formula, case, functional, remark, result
otherwise clean Si(001)-(2×1) surface, "reaction PH* → P* + H* (decomposition of an adsorbed fragment; the group's H moves to a surface Si atom that is two bonds from its site) bridging the two atoms of one dimer (Si and Si), 2.36 nm² supercell", r2SCAN+rVV10, the path was followed in a higher electronic state, ZPE correction to the reaction energy -0.01 eV
adsorbate-free m-HfO2(-111), "ligand transfer O* + SOCl2 → O-SOCl* + Cl*, which hands Cl to a top Hf atom (originally bonded to 6 O), 1.31 nm² supercell", r2SCAN+rVV10, the ligand ends on another atom, ZPE correction to the reaction energy (separated reactants → product) 0.06 eV
bare monoclinic ZrO2(001), "etch step HF(g) → F (on 1 Zr) + H (on 1 O) (HF splitting its H-F bond, starting over Zr and O), 1.07 nm² cell", r2SCAN+rVV10, "the surface is metastable, as it has a lower form", zero-point energy correction to the reaction energy relative to the separated reactants 0.11 eV
β-Si3N4(0001) terminated with 6.0 NH2/nm² and 6.0 NH/nm², "etch step (*N)2Si(OH)2 + H2O(g) → (*N)Si(OH)3 + *NH (H2O breaking the Si-N back bond; once the site has reacted with 1 H2O; the site also has a dative bond to *NH2), 1.50 nm² supercell", r2SCAN+rVV10, other bonds change too, ZPE correction to the reaction energy (separated reactants → product) 0.04 eV
"Si0.5Ge0.5(100)-(2×1), with one F on each dimer atom", "etch step (*Ge)2SiF2 + H(g) → (*Ge)SiHF2 + *Ge• (H• breaking the Si-Ge back bond, from the Si side; once the site has reacted with 1 F2), 1.22 nm² cell, Si site starting with 1.58 and 1.59 Å bonds to F and 2.37 and 2.37 Å bonds to Ge", r2SCAN+rVV10, its electronic state is in doubt; one random arrangement of the alloy, ZPE correction to the reaction energy (separated reactants → product) 0.21 eV
Ru(0001) whose terrace holds 6.0 Cl atoms per nm², "etch step *RuOCl2 + *Cl → RuOCl3(g) (the Ru is an adatom, and takes Cl from the terrace), 1.01 nm² supercell", r2SCAN+rVV10, the open-shell product is less sure, ZPVE correction to the reaction energy to the isolated products -0.04 eV
pristine W(110) surface, "reaction MoO2Cl2 → MoO2Cl* + Cl* (dissociative adsorption), 1.13 nm² supercell", r2SCAN+rVV10, -, "ZPE correction to the reaction energy, separated reactants → product 0.02 eV"
Ir(111) with 3.9 F per nm² on its terrace, "etch step *IrF3 + *F → IrF4(g) (the Ir is an adatom, and takes F from the terrace), 1.02 nm² cell", r2SCAN+rVV10, the open-shell product is less sure, ZPVE correction to the reaction energy to the isolated products -0.01 eV
vitreous La2O3, "reaction La-O + HF → La-F + H-O of one molecule with one La-O bond, one bond selected for low TS and product energies, r = 2.39 Å, CN(attacked La) = 6 O, CN(leaving O) = 3 La, angles to the bond at the leaving atom 105° and 106°", r2SCAN+rVV10, a learned potential made the glass; other bonds change too; the molecule falls apart with no barrier; the attacked bond doesn't fully break, zero-point contribution to the energy of reaction (referenced to the isolated molecule and pristine glass) 0.10 eV
pristine Mo(110) surface, "reaction SiH3* → SiH2* + H* (further dissociation; following SiH4 → SiH3* + H*; the grafted Si is bonded to three Mo of the surface), 1.12 nm² supercell", r2SCAN+rVV10, -, ZPE correction to the reaction energy -0.01 eV
germanium (100)-(2×1) with a single chlorine on each dimer atom, "etch step (*Ge)2(*GeCl)GeCl → the surface without it + GeCl2(g) (GeCl2 leaving, with its neighbour's Cl), 1.28 nm² supercell", r2SCAN+rVV10, for the first to leave a perfect terrace, ZPVE correction to the reaction energy to the isolated products -0.08 eV
a-InGaZnO4 with 6.9 OH/nm², "etch step HCl(g) → Cl (held as an anion, near the surface but with no covalent bond to it) + H (on 1 O) (HCl splitting its H-Cl bond, starting over Ga and O), 1.16 nm² supercell", r2SCAN+rVV10, "one patch of a glass that a learned potential made; the surface is metastable, as it has a lower form", ZPE correction to the reaction energy (separated reactants → product) 0.14 eV
clean Si(001)-2×1, "reaction Si2H6(g) → Si2H5* + H* (dissociative adsorption; Si2H5 goes to the Ga atom and H to the Si atom) at the two atoms of one dimer (bare Si and bare Ga), 2.36 nm² cell", r2SCAN+rVV10, one fragment hasn't reached its own site; other bonds change too, "ZPE correction to the reaction energy, separated reactants → product 0.01 eV"
Pt(111) whose terrace holds 0.9 Cl atoms per nm², "etch step *Pt + *Cl → PtCl(g) (the Pt is an adatom, and takes Cl from the terrace), 1.07 nm² supercell", r2SCAN+rVV10, its electronic state is in doubt; the open-shell product is less sure, ZPVE correction to the reaction energy to the isolated products -0.03 eV
vitreous In2O3, "reaction In-O + HF → In-F + H-O of one molecule with one In-O bond, for one 2.18 Å bond chosen as representative, with 6 O around the In under attack and 4 In around the leaving O, at 102°, 104° and 128° to the bond", r2SCAN+rVV10, a learned potential made the glass; other bonds change too; the molecule falls apart with no barrier, zero-point contribution to the energy of reaction (referenced to the isolated molecule and pristine glass) 0.11 eV
bare anatase TiO2(101) surface, "etch step *TiCl3 + HCl(g) → *TiCl3-Cl + H (on 1 O) (HCl splitting its H-Cl bond; once the site has reacted with 3 HCl), 1.16 nm² supercell", r2SCAN+rVV10, other bonds change too; the product isn't quite the equation's, ZPE correction to the reaction energy (separated reactants → product) 0.15 eV
"fluorinated β-Ga2O3(010), with 2.9 terminal F and 8.7 bridging F per nm²", "etch step *GaF3 + HCl(g) → *GaF3-Cl + H (on 1 O) (HCl splitting its H-Cl bond), cell area 1.37 nm²", r2SCAN+rVV10, "other bonds change too; the product isn't quite the equation's; the surface is metastable, as it has a lower form", zero-point energy correction to the reaction energy relative to the separated reactants 0.17 eV
Au(111) whose terrace holds 7.7 F atoms per nm², "etch step *AuF + *F → AuF2(g) (the Au is an adatom, and takes F from the terrace), 1.16 nm² supercell", r2SCAN+rVV10, the initial surface has a lower form; the open-shell product is less sure, ZPVE correction to the reaction energy to the isolated products 0.00 eV
silicon-rich amorphous SiN:H containing 13 at.% hydrogen (modeled as Si52N56H16), "reaction Si-N + HF → Si-F + H-N of one molecule with one Si-N bond, one bond chosen for a low-lying TS, d(Si–N) = 1.85 Å, ∠Si–N–Si = 110° and 131° from this bond, 4 N on the attacked Si, 3 Si on the leaving N", r2SCAN+rVV10, the glass is a bond-switching model; the molecule splits at another bond first, zero-point contribution to the energy of reaction (referenced to the isolated molecule and pristine glass) 0.15 eV
clean (110) surface of niobium, "etch step CCl4(g) → CCl (on 4 Nb) + 3 Cl (each on 3 Nb) (CCl4 breaking its C-Cl bond), 1.23 nm² supercell", r2SCAN+rVV10, -, ZPE correction to the reaction energy (separated reactants → product) -0.02 eV
"H-precovered 4H-SiC(0001) surface with bilayer steps, bare only where the reaction needs open sites", "reaction CH3* + H* → CH4(g) (recombinative desorption) at two neighbouring atoms of a step's edge (C-CH3 and C-H), 2.62 nm² supercell", r2SCAN+rVV10, -, "zero-point correction to ΔE_rxn, to the separated products -0.16 eV"
Ag(111) whose terrace holds 3.5 Br atoms per nm², "etch step *AgBr + *Br → AgBr2(g) (the Ag is an adatom, and takes Br from the terrace), 1.15 nm² supercell", r2SCAN+rVV10, another form of the site takes a further ligand with no barrier; the open-shell product is less sure, ZPVE correction to the reaction energy to the isolated products -0.01 eV
phosphosilicate glass with one P to eight Si (modelled as Si32P4O74), "reaction P-O + NH3 → P-NH2 + H-O of one molecule with one P-O bond, at one 1.57 Å bond picked as typical, with the attacked P bonded to 4 O, and the leaving O to 1 P and 1 Si at an angle of 134° to the bond", r2SCAN+rVV10, the glass is a bond-switching model; other bonds change too, zero-point contribution to the energy of reaction (referenced to the isolated molecule and pristine glass) 0.11 eV
Al(111) whose terrace holds 0.9 Cl atoms per nm², "etch step *Al + *Cl → AlCl(g) (the Al is an adatom, and takes Cl from the terrace), 1.10 nm² supercell", r2SCAN+rVV10, -, ZPVE correction to the reaction energy to the isolated products -0.03 eV